* Ti$_2$Cr$_2$C$_3$ (C2/m), (101) surface plane: DFT (r2SCAN) surface energy γ 2.22 J/m^2
* K$_2$BaSnTe$_4$ (I$\bar{4}$2m), (101) surface plane: r2SCAN+rVV10 surface energy γ 0.42 J/m^2
* tristrontium tungstate (Sr$_3$WO$_6$) (R$\bar{3}$), (11$\bar{2}$0) surface plane: r2SCAN+rVV10 surface energy γ 1.11 J/m^2
* Ti$_2$MoIr (Fm$\bar{3}$m), (221) surface plane: DFT (LDA) surface energy γ 3.16 J/m^2
* LiMgAlSe$_3$ (Cc), (110) surface plane: DFT (r2SCAN) surface energy γ 0.49 J/m^2
* ThCr2Si2-type SrRh$_2$As$_2$, (105) surface plane: DFT (r2SCAN) surface energy γ 0.72 J/m^2
* NbBe$_4$ (I4/mmm), (112) surface plane: DFT (r2SCAN) surface energy γ 2.93 J/m^2
* La$_5$Si$_3$ (P6$_3$/mcm), (10$\bar{1}$0) surface plane: r2SCAN+rVV10 surface energy γ 1.04 J/m^2
* Hf2AlSi2 (P4/mbm), (201) surface: DFT (r2SCAN) surface energy γ 1.37 J/m^2
* SrNb$_6$O$_{16}$ (Amm2), (011) surface plane: DFT (r2SCAN) (remark: may be polar) surface energy γ 0.89 J/m^2
* FePd$_7$ (Fm$\bar{3}$m), (111) surface plane: DFT (r2SCAN) surface energy γ 1.55 J/m^2
* TbMgGa (P-62m), (11-21) surface: r2SCAN+rVV10 surface energy γ 1.35 J/m^2
* LaCu (Cmcm), (010) surface: DFT (r2SCAN) surface energy γ 0.73 J/m^2
* gamma-cobalt(II) orthosilicate, (111) surface plane: DFT (r2SCAN) surface energy γ 1.50 J/m^2
* Y$_6$MnBi$_2$ (P$\bar{6}$2m), (21$\bar{3}$0) surface plane: DFT (r2SCAN) surface energy γ 0.95 J/m^2
* Ba$_2$SiSe$_4$ (P2$_1$/m), (010) surface plane: r2SCAN+rVV10 surface energy γ 0.45 J/m^2
* Ag$_{16}$Mg$_7$SnGe$_8$O$_{32}$ (I$\bar{4}$), (101) surface plane: DFT (r2SCAN) (remark: may be polar) surface energy γ 0.78 J/m^2
* Sb$_4$Te$_3$ (R$\bar{3}$m), (0001) surface plane: r2SCAN+D4 surface energy γ 0.17 J/m^2
* Ba2Sc2O5 (Ima2), (211) surface: r2SCAN+rVV10 surface energy γ 1.09 J/m^2
* NiCu$_8$ (P$\bar{3}$m1), (01$\bar{1}$2) surface plane: DFT (r2SCAN) surface energy γ 1.73 J/m^2
* η-MgZn$_2$ (P6$_3$/mmc), (20$\bar{2}$1) surface plane: DFT (r2SCAN) surface energy γ 0.99 J/m^2
* TlAg$_{16}$B$_{15}$Se$_{32}$ (I$\bar{4}$), (121) surface plane: DFT (r2SCAN) surface energy γ 0.26 J/m^2
* Nb$_4$FeP (P4/mcc), (211) surface plane: DFT (r2SCAN) surface energy γ 2.27 J/m^2
* Zn8CrTa15N32 (P1), (001) surface: DFT (r2SCAN) surface energy γ 1.47 J/m^2
* SnGe$_3$ (P$\bar{4}$m2), (110) surface plane: r2SCAN+rVV10 surface energy γ 1.04 J/m^2
* ZrCuSn2 (P4/nmm), (112) surface: DFT (r2SCAN) surface energy γ 1.08 J/m^2
* triclinic Mn$_4$Al$_{11}$, (01$\bar{1}$) surface plane: DFT (r2SCAN) surface energy γ 1.51 J/m^2
* LiIr$_4$Al$_3$ (I4/mmm), (116) surface plane: DFT (r2SCAN) surface energy γ 2.58 J/m^2
* (110) orthorhombic DyFe2SiC surface (Cmcm, no. 63): DFT (r2SCAN) surface energy γ 2.22 J/m^2
* L10 PtZn (P4/mmm), (101) surface plane: DFT (r2SCAN) surface energy γ 1.47 J/m^2
* ThMo$_2$Ge$_2$C (P4/mmm), (001) surface plane: r2SCAN+rVV10 surface energy γ 1.74 J/m^2
* Zr$_9$O$_2$N$_4$ (P$\bar{3}$c1), (11$\bar{2}$3) surface plane: DFT (r2SCAN) surface energy γ 1.88 J/m^2